Be₃ZnSe₄ (#215) by r²SCAN → unit-cell parameter a 5.293 Å